## interstitial Cu in a-SiCN:H with 39 at.% H, averaged over the lowest-energy site in each cell
DFT-r2SCAN results
remark: not checked against measurements; the glass is a bond-switching model; an electronic state is unsure; inside a band
charge-state transition level (+1/+2) referenced to the VBM: -0.54 eV

## monoclinic HfO2 (P21/c, no. 14), substitutional nitrogen on the oxygen site next to a hydrogen interstitial, 3-coordinate O site, mean O–Hf bond length 2.08 Å, spin-only moments 1 μB (charge +3) and 0 μB (charge +2), charge +3 in a higher-lying local minimum
DD-r2SCAN results
remark: it has rearranged away from the named sites; one charge is never the lowest (negative U); the pair isn't bound at some charges; the host itself traps this carrier about as well
charge-state transition level (+2/+3) referenced to the VBM: 0.95 eV
charge-state transition level (+2/+3) under the CBM: 5.63 eV

## rhombohedral LiNbO3 (R3c, no. 161), substitutional molybdenum on the lithium site
DD-RSH-CAM results
remark: less sure for a partly filled d or f shell; a charge may not be stable
acceptor ionization energy (-1/0): 5.35 eV
charge-state transition level (-1/0) under the CBM: 0.94 eV

## ZrO2 (Pca21), Pt on Zr's site
DD-RSH-CAM results
remark: spin-orbit coupling matters here, and is left out; less sure for a partly filled d or f shell; the carriers may be the host's own; a charge may not be stable
charge-state transition level (+1/+2) referenced to the VBM: 1.04 eV
charge-state transition level (+1/+2) under the CBM: 5.43 eV